DFT (r2SCAN) gives Na4SrLa3Ta2V6O24 in R32 an average volume per atom of 11.5 Å^3/atom.

DFT (r2SCAN) gives Zr2W3B3 in P2_1/m a volumetric mass density of 12.14 g/cm^3, an energy relative to the most stable decomposition products of 62 meV atom⁻¹, a cohesion energy of 7.29 eV atom⁻¹ and an electronic density of states at the Fermi level N(EF) of 0.26 per eV per atom.

r2SCAN+U predicts that Ac2CuFeO6 in R-3 has an average volume per atom of 12.3 Å^3/atom.

r2SCAN+rVV10 gives Cu3SF in P2_12_12_1 a total magnetic moment per atom of 0.00 μ_B/atom.

DFT (r2SCAN) predicts that Ba2CaMnSe4 in P2/m has a computed bandgap energy of 1.94 eV.

r2SCAN+rVV10 gives BiMnRhSe4 in Pnma a computed smallest direct band-gap energy Eg,dir of 0.55 eV.

DFT (PBEsol) gives the (01-14) surface of NbV3Cr4Al4 in P-3m1 a surface energy γ of 2.36 J/m².

DFT (r2SCAN) gives MgPtF5 in P1 a total magnetic moment per atom of 0.00 μ_B/atom.